When CaRu₂BSnSi (P4mm) is calculated with rSCAN (remark: doubtful: it includes the strain energy of another functional's geometry), the mixing energy relative to CaRu₂BSi₂ and CaRu₂BSn₂ in the P4/mmm structure is -29.44 meV/atom.